pristine Si(001)(2×1), band of the rock of SiH3 bonded to Si (mixed with the antisymmetric Si-C stretch of C bonded to four Si; rock of SiH2 bonded to C and Si; the higher in wavenumber of 2 such; one mode per cell) at the reacting site after the step Si2H6(g) → Si2H5* + H* (at the two atoms of one dimer (bare Si and bare C)), supercell cross-section 2.4 nm² | DFT-PBEsol (remark: not checked against measurements; the product may have lower forms; less sure, as it couples to atoms that were held) | IIR per cell (E ⊥ surface): 0.2 km/mol
a-SiO2 (4.1 OH/nm²), band of the rock of CH3 bonded to C (mixed with the C-C stretch of CH2 bonded to C and Si; skeletal bend at Si bonded to C and three O; the lower in wavenumber of 2 such; one mode per cell) at the reacting site after the step O-H* + Si(nPr)(OMe)3 → O-Si(nPr)(OMe)2* + MeOH, supercell cross-section 1.5 nm² | DFT-PBEsol (remark: not checked against measurements; one small patch, and a learned potential made the glass; the product may have lower forms; rough, from few k-points) | absolute IR intensity A per cell (E ∥ surface, both directions summed): 4.9 km/mol